Computed values

crystal, case, method, remark, "lg(k/s⁻¹) for the reaction starting from the adsorbed state, 250 °C"
"Si(100)-(2×1), with one NH2 and one H on each dimer, and every NH2 on the same side of the row", "reaction N-H* + Hf(MeCp)2Me(OMe) → N-Hf(MeCp)2Me* + MeOH (Hf(MeCp)2Me(OMe) = methoxo(methyl)bis(methylcyclopentadienyl)hafnium), 1.18 nm² cell, gas at 10 Pa", transition-state theory on HSE06-D3(BJ)//r²SCAN+rVV10, r2SCAN+rVV10 missed its lab check on sticking probabilities; a lower path may exist; crowded by its periodic images; with estimated vibrations, 1.5
wurtzite-type CoO(0001) surface with a bridging OH coverage of 5.7 nm⁻² (model of the native oxide of Co), "reaction Ru(tmm)(CO)3 → Ru(tmm)(CO)2* + CO (Ru(tmm)(CO)3 = tricarbonyl(trimethylenemethane)ruthenium) at a full inhibitor layer of butanethiol (bound by BuSH + OH* → C4H9S* + H2O; 5.7 per nm²), 1.40 nm² cell, gas at 10 Pa", transition-state theory on optB88-vdW//r²SCAN+rVV10, "not checked against measurements; a structure isn't fully relaxed; from a constrained structure, not a true saddle; this method nearly closes the oxide's gap; with estimated vibrations", -60.6